Calculated properties

r2SCAN on HSE06 geometries run on monoclinic Ga₂O₃, Be(Ga)–Zr(Ga), charge +1, spin 1/2, on the Ga site with 4 O at a mean 1.84 Å and the Ga site with 6 O at a mean 2.00 Å, about C1 symmetry, nucleus: O with 1 Be at 1.60 Å and 2 Ga at 1.83 to 1.94 Å, 2.66 Å from the atom with the most spin (remark: in a test radical the isotropic part was over 25% off the all-electron value) finished: ¹⁷O Fermi contact term = -5.95 MHz, ¹⁷O anisotropic HFCC A_aniso (A∥ = A_iso + 2A_aniso) = -7.65 MHz
HSE run on monoclinic ZrO₂ (P2₁/c), Sc(Zr)–Ta(Zr), charge +1, spin 1/2, about C1 symmetry, nucleus: O with 3 Zr at 2.06 to 2.16 Å, 2.73 Å from the atom with the most spin finished: ¹⁷O Fermi contact term = -3.60 MHz, ¹⁷O anisotropic HFCC A_aniso (A∥ = A_iso + 2A_aniso) = -5.11 MHz, atomic spin population (Voronoi partitioning) = 0.028 electrons, s-orbital spin population in the atom's PAW sphere = 0.001 electrons, p-projected spin magnetization within the atom's PAW sphere = 0.026 electrons
DD-PBE0 on HSE06 geometries run on alpha-quartz SiO₂, Hf(Si)–Hf(Si), charge -1, spin 1/2, about C1 symmetry, nucleus: O with 2 Si at 1.61 to 1.62 Å, 3.57 Å from the atom with the most spin finished: ¹⁷O Fermi contact term = -15.4 MHz, ¹⁷O anisotropic HFCC A_aniso (A∥ = A_iso + 2A_aniso) = -1.24 MHz, ¹⁷O NQCC = -5.35 MHz, atomic spin population (Voronoi partitioning) = 0.032 electrons
HSE run on α-Al₂O₃ (R3̄c), C(O)–La(Al), charge +1, spin 1/2, about C1 symmetry, nucleus: O with 1 C at 1.45 Å and 2 Al at 1.86 to 1.98 Å, 1.45 Å from the atom with the most spin (remark: this charge is never the stable one) finished: ¹⁷O Fermi contact term = -7.75 MHz, ¹⁷O anisotropic HFCC A_aniso (A∥ = A_iso + 2A_aniso) = -11.9 MHz, ¹⁷O NQCC = -8.53 MHz, quadrupolar asymmetry parameter ηQ = 0.81, atomic spin population (Voronoi partitioning) = 0.063 electrons, s-orbital spin population in the atom's PAW sphere = 0.001 electrons
PBEsol on HSE06 geometries run on quartz-type GeO₂, Hᵢ–Hᵢ, charge +1, spin 1/2, about C1 symmetry, nucleus: O with 1 H at 0.98 Å and 2 Ge at 1.85 to 1.99 Å, 1.99 Å from the atom with the most spin (remark: this charge is never the stable one) finished: ¹⁷O Fermi contact term = -49.7 MHz, ¹⁷O anisotropic HFCC A_aniso (A∥ = A_iso + 2A_aniso) = -4.07 MHz, ¹⁷O NQCC = 8.22 MHz, atomic spin population (Voronoi partitioning) = 0.028 electrons
HSE run on monoclinic HfO₂, F(O)–Ti(Hf), charge 0, spin 1/2, on the O site with 3 Hf at a mean 2.08 Å, about C1 symmetry, nucleus: O with 1 Ti at 2.12 Å and 3 Hf at 2.12 to 2.22 Å, 2.12 Å from the atom with the most spin finished: ¹⁷O Fermi contact term = 2.26 MHz, ¹⁷O anisotropic HFCC A_aniso (A∥ = A_iso + 2A_aniso) = -1.47 MHz, ¹⁷O NQCC = -1.02 MHz, quadrupolar asymmetry parameter ηQ = 0.43, atomic spin population (Voronoi partitioning) = 0.010 electrons, p-projected spin magnetization within the atom's PAW sphere = -0.001 electrons
HSE run on rutile TiO₂, point defect Ir(Ti), charge 0, spin 1/2, about C2h symmetry, nucleus: O with 2 Ti at 1.91 to 1.95 Å and 1 Ir at 2.02 Å, 2.02 Å from the atom with the most spin, mean of 2 alike finished: ¹⁷O Fermi contact term = -0.62 MHz, ¹⁷O anisotropic HFCC A_aniso (A∥ = A_iso + 2A_aniso) = -1.42 MHz, ¹⁷O NQCC = -5.15 MHz, quadrupolar asymmetry parameter ηQ = 0.52, atomic spin population (Voronoi partitioning) = 0.003 electrons, p-projected spin magnetization within the atom's PAW sphere = 0.002 electrons
DD-PBE0 on HSE06 geometries run on ordered Hf₀.₅Zr₀.₅O₂ (Pc), N(O)–N(O), polar orthorhombic phase, Hf and Zr in alternate (001) planes, charge +3, spin 1/2, on the O site with 2 Hf and 1 Zr at a mean 2.11 Å and the O site with 2 Hf and 2 Zr at a mean 2.19 Å, about C1 symmetry, nucleus: O with 1 Hf at 2.01 Å and 2 Zr at 2.05 to 2.13 Å, 2.89 Å from the atom with the most spin finished: ¹⁷O Fermi contact term = -6.30 MHz, ¹⁷O anisotropic HFCC A_aniso (A∥ = A_iso + 2A_aniso) = -2.49 MHz, atomic spin population (Voronoi partitioning) = 0.014 electrons